Calculated properties

We ran r2SCAN on CsKF$_{2}$ (No. 123) and found that its V/N is 24 Å^3/atom. When SiV2MoO10 (P-4) is calculated with PET-MAD-S 1.6+D3(BJ) (machine-learned potential), the V/N is 12 Å^3/atom.